formula; symmetry; system; method; remark; result
TaCo₅; #65; (100) surface plane, 5.3 Å thick; DFT-r2SCAN; -; work function 4.45 eV
In₄GaP₅; #82; -; DFT-PBEsol; without LO-TO splitting; highest zone-center phonon frequency 351 cm-1